Calculated properties

hcp Y, (10-10) face, 9.3 Å thin film
functional: GGA-PBE
calculated E_gap: 0.0 eV
expt.: bulk Y (α, P63/mmc): band gap 0 eV (a metal, no gap)

CoNiGeSi [Pmn21], (010) face, 15.8 Å thin film
functional: GGA-PBE
N(E) within ~0.2 eV of EF: 0.637 states/eV per atom

KGeI3 [R3m]
functional: GGA-PBEsol
average volume per atom: 40 Å3/atom

Hf2ZrCN2 [I4mm]
functional: GGA-PBEsol
N(E) within ~0.2 eV of EF: 0.249 states/eV per atom
G_Hill: 188.8 GPa
aggregate Young's modulus Y (VRH): 459.8 GPa
elastic stiffness constant C11: 515.8 GPa
elastic stiffness constant C12: 195.7 GPa
elastic stiffness constant C13: 112.4 GPa

zinc-blende AlAs
functional: HSE
calculated largest energy gap near the Fermi level: 2.163 eV
calculated HOMO-LUMO gap: 2.163 eV
expt.: band gap 2.16 eV (298 K)

HfSSe [C2/m], sheet, 3 layers
functional: PBE+D3(BJ)
average distance from each atom to its closest neighbor: 2.580 angstrom
thickness d from the bottommost to the topmost atom: 15.24 angstrom
average interlayer spacing: 5.989 angstrom

LaYO3 [P3m1], neutral interstitial O (O(i)), calculated in a cell of 30 atoms
functional: PBE0@PBE
calculated largest energy gap near the Fermi level: 6.408 eV
calculated HOMO-LUMO gap: 6.408 eV

ScAlN2 [Pmmn], (010) surface, 10.9 Å film
functional: GGA-PBE
calculated E_gap: 1.1 eV

ordered GaP0.5As0.5 [R3m]
functional: GGA-PBEsol
cell parameter a: 3.923 angstrom
lattice constant c: 38.44 angstrom

MnZnOTe [P3m1], (11-20) face, 3.9 Å thin film
functional: LDA+U
largest single-site spin moment (m_max): 4.466 Bohr magnetons

CaCH2O3Cl [C2/m], neutral Li interstitial, 32-atom cell, from the pure elements
functional: MACE-MPA-0 (machine-learned potential)
formation enthalpy: -1.8 eV

CoNiCu [Imm2], (100) surface, 6.1 Å film
functional: PET-OMat-S (machine-learned potential)
surface energy σ: 2.2 J m⁻²